According to DFT-r2SCAN, Cd15Be8RuO24 (P1) has a calculated density of 6.45 g/cm3, a decomposition energy (negative if stable) of 134 meV atom⁻¹ and a crystal binding energy relative to isolated atoms of 4.20 eV/atom.

At the DFT-r2SCAN level, Y3Mg2Os (Cmmm) shows a formation energy per atom of -0.19 eV/atom.

At the DFT-r2SCAN level, Ti2AlO5(100) (Cmcm) shows a work function of 3.24 eV.

According to band alignment (HSE06, as a correction to r2SCAN), Ti3La4O12(0001) (R-3) (atoms: as cut, against: SiC) has a conduction-band discontinuity ΔE_C relative to cubic SiC at the HSE06 level of 4.38 eV, an E_v(cubic SiC) − E_v at the HSE06 level of -1.96 eV and a HSE06 minimum band offset with respect to cubic SiC of -1.96 eV.

At the DFT-r2SCAN level, AlYGe (Cmcm) shows a calculated density of 5.15 g/cm3, a decomposition energy (negative if stable) of -28 meV atom⁻¹, a crystal binding energy relative to isolated atoms of 4.59 eV/atom and a density of states at the Fermi level of 0.26 per eV per atom.

According to DFT-HSE06, KGeTaO5 (C2/c) has a net magnetization of 0.00 μ_B/atom.

At the DFT-r2SCAN level, K-phase YSiO2N (C2/c) shows a computed energy gap of 4.79 eV.

According to DFT-r2SCAN, CaSiF6 (Fm-3m) has a shear modulus G of 29 GPa and a modulus of elasticity of 77 GPa.

According to r2SCAN+rVV10, CuGe7As8Te20 (P1) has a formation energy per atom of 0.00 eV/atom.

At the DFT-r2SCAN level, AlGe (P21/c) shows a calculated density of 3.93 g/cm3, a decomposition energy (negative if stable) of 35 meV atom⁻¹ and a crystal binding energy relative to isolated atoms of 3.70 eV/atom.

According to r2SCAN+rVV10, SnIrTi (F-43m) has a shear modulus G of 43 GPa and a modulus of elasticity of 118 GPa.

According to HSE06 with spin-orbit coupling where it matters, at 300 K, ordered BeGe0.5Si0.5N2 (I-4) has an electron density-of-states effective mass (HSE06) of 0.50 m_e.

According to r2SCAN+rVV10, Y3SiN2(21-30) (P63/mmc) has a work function of 2.58 eV.

According to r2SCANh, Zn26CdS27 (F-43m) has a net magnetization of 0.00 μ_B/atom.

At the DFT-r2SCAN level, Al2Zn3La3 (Cmcm) shows a shear modulus G of 30 GPa and a modulus of elasticity of 75 GPa.

At the DFT-HSE06 level, HfZn2O4 (C2/m) shows a computed minimum direct energy gap of 4.56 eV.

According to DFT-r2SCAN, Rh4Be3Si (I4/mmm) has a formation energy per atom of -0.82 eV/atom.

At the DFT-r2SCAN level, Al2Zr2Hf3Si2 (P21/c) shows a volume per atom of 19.0 A^3/atom.

At the r2SCAN+U level, InCu8Sr7O16 (I-4m2) shows a shear modulus G of 52 GPa and a modulus of elasticity of 137 GPa.

At the DFT-HSE06 level, Ho3ScO6 (R-3) (remark: 4f levels left out) shows a computed minimum direct energy gap of 6.09 eV and a computed band gap in the presence of spin-orbit coupling of 6.07 eV.

According to DFT-r2SCAN, Pt4Ni7(20-1) (P-1) has a surface energy σ of 1.85 J/m2.

According to DFT-r2SCAN, SnSrLi2O4 (I-42m) has a volume per atom of 12.7 A^3/atom.

According to DD-RSH-CAM with spin-orbit coupling, PbB2Se4 (I422) has a computed difference between the lowest direct and fundamental band gaps (E_dir − E_g) in DD-RSH-CAM of 0.47 eV.

At the DFT-r2SCAN level, Sr2Li3Ge5(021) (Ibam) shows a surface energy σ of 0.66 J/m2.

According to DFT-r2SCAN, PdGd2Sb4 (P-4m2) has a shear modulus G of 29 GPa and a modulus of elasticity of 76 GPa.

At the DFT-r2SCAN level, Al36RhTi36Zr35 (R-3m) shows a formation energy per atom of -0.36 eV/atom.

At the DFT-r2SCAN level, AuHf(110) (P4/nmm) shows a surface energy σ of 1.63 J/m2.

At the DFT-r2SCAN level, FeMn2Si (F-43m) shows an E_form of the lowest-energy stoichiometric antisite pair of 0.01 eV.

According to DFT-HSE06, Nb2Mg3O8 (I41/a) has a net magnetization of 0.00 μ_B/atom.

At the DFT-r2SCAN level, orthorhombic NiMnGe (Pnma) shows a formation energy per atom of -0.32 eV/atom.

At the DFT-r2SCAN level, Ta4CN (C2/m) shows a formation energy per atom of -0.82 eV/atom.

According to DFT-r2SCAN, WTi3C4 (I4/mmm) has a formation energy per atom of -0.79 eV/atom.